Computed values

Calculations on Ga substituting for Al (Ga_Al) in WAl12 (space group #204) (1 in 24) with optB86b-vdW yield a density of states within about 0.4 eV of the Fermi energy of 0.329 states/eV per atom.
With PBE, we obtain for HfZrTi2Si4 (space group Pm) a density of states within about 0.4 eV of the Fermi energy of 0.380 states/eV per atom.
With PBE, we obtain for CoNi3Ge2Si2 (space group #6) a density of states within about 0.4 eV of the Fermi energy of 0.356 states/eV per atom.
Calculations on SrLiAl (space group P63/mmc) with PBE (remark: doubtful) yield a density of states within about 0.4 eV of the Fermi energy of 0.712 states/eV per atom.
Calculations on NbMoCN (space group #156) with SCAN yield a density of states within about 0.4 eV of the Fermi energy of 0.314 states/eV per atom.
With r2SCAN+rVV10, we obtain for La substituting for Pt (La_Pt) in HfPtSe4 (space group #164) (1 in 4) (remark: doubtful) a density of states within about 0.4 eV of the Fermi energy of 0.190 states/eV per atom.
Calculations on TaSiC2 (space group #156) with PBE yield a density of states within about 0.4 eV of the Fermi energy of 0.407 states/eV per atom.
With LDA, we obtain for a neutral W antisite on the Nb site (W_Nb) (site 1 of 2) in ordered NbWS0.5Se3.5 (space group #156) (48-atom cell) a density of states within about 0.4 eV of the Fermi energy of 0.354 states/eV per atom.
With optB88-vdW, we obtain for a neutral Zr antisite on the Hf site (Zr_Hf) in ordered Hf0.5Zr0.5C (space group #166) (under +1% of biaxial strain in the (0001) plane ({111} on the underlying cubic axes), 32-atom cell) a density of states within about 0.4 eV of the Fermi energy of 0.154 states/eV per atom.
Calculations on a neutral Be-on-Mn antisite (site 1 of 2) in Ti8Mn4Be3Os (space group Pm-3m) (32-atom cell) with r2SCAN yield a density of states within about 0.4 eV of the Fermi energy of 0.604 states/eV per atom.
With PBEsol, we obtain for YB4 (space group #127) a density of states within about 0.4 eV of the Fermi energy of 0.118 states/eV per atom.
With r2SCAN, we obtain for a neutral Zr monovacancy (V_Zr) in ZrTa2C3 (space group #71) (30-atom cell) a density of states within about 0.4 eV of the Fermi energy of 0.232 states/eV per atom.
Calculations on TaMoC2 (space group #187) with PBE yield a density of states within about 0.4 eV of the Fermi energy of 0.469 states/eV per atom.
With PBE, we obtain for 1T-PtSe2 (under -1.5% of biaxial strain in the (0001) plane) a density of states within about 0.4 eV of the Fermi energy of 0.248 states/eV per atom.
Calculations on Hf substituting for Ca (14-fold site) in Ca2CdGe (space group Fmmm) (25% Hf) with AM05 (remark: doubtful: the average over energy may be far from the value at the Fermi level itself, and can even change the other way) yield a density of states within about 0.4 eV of the Fermi energy of 0.480 states/eV per atom.
Calculations on BaPbNb2O6 (space group #123) with r2SCAN yield a density of states within about 0.4 eV of the Fermi energy of 0.281 states/eV per atom.
Calculations on Nb2CIn MAX phase (space group P63/mmc) with AM05 yield a density of states within about 0.4 eV of the Fermi energy of 0.446 states/eV per atom.
Calculations on AlIn3Ga2Te4S4 (space group Pm) with PBE yield a density of states within about 0.4 eV of the Fermi energy of 0.186 states/eV per atom.
With PBE, we obtain for In5GaN3As3 (space group #157) a density of states within about 0.4 eV of the Fermi energy of 0.217 states/eV per atom.
Calculations on Co substituting for Pt (site 2 of 2) in PdPt3Si4 (space group Amm2) (16.7% Co) with PBE yield a density of states within about 0.4 eV of the Fermi energy of 0.153 states/eV per atom.
Calculations on ordered TiSe1.5Te0.5 (space group #156) with r2SCAN+rVV10 yield a density of states within about 0.4 eV of the Fermi energy of 0.464 states/eV per atom.
With r2SCAN, we obtain for Zn substituting for Si (Zn_Si) (next to 2 Ge, 3 Si and 5 W) in ordered W0.75Mo0.25Ge0.5Si1.5 (space group #44) (16.7% Zn) a density of states within about 0.4 eV of the Fermi energy of 0.314 states/eV per atom.
Calculations on Cr substituting for W in TaWS3Te (space group P3m1) (1 in 4) with PBE (remark: doubtful) yield a density of states within about 0.4 eV of the Fermi energy of 0.386 states/eV per atom.
Calculations on Mg3SnSe4 (space group #221) with LDA yield a density of states within about 0.4 eV of the Fermi energy of 0.085 states/eV per atom.